DFT results

r2SCAN+rVV10 gives tricarbonyl(cycloheptatriene)molybdenum adsorbed on a full inhibitor layer of pyridine (bound by pyridine → C5H4N* + ½ H2; 4.6 per nm²) on bare Mo(110) (1.54 nm² cell) a shortest distance from the molecule's O to an inhibitor's H of 2.48 Å, a height of the precursor's Mo above the undisturbed layer's top heavy atom of 3.6 Å and a net Bader charge of the adsorbed molecule of -0.13 e.